Simulation summary

| formula | space group | case | theory | remark | result |
|---|---|---|---|---|---|
| monoclinic HfO2 | P21/c | Pb on Hf's site, net spin 0 μB at charge 0 and 1 μB at charge -1 | DD-r²SCAN | one charge is never the lowest (negative U) | acceptor ionization energy (0/−1) 3.81 eV; trap depth Ec − Et (0/−1) 2.77 eV |
| 4H-silicon carbide | - | Pt_i center, total spin moment of 1 μB in the +1 charge state and 0 μB in the 0 charge state | DD-r²SCAN | - | trap level Et − Ev (+1/0) 1.22 eV; donor ionization energy (+1/0) 2.28 eV |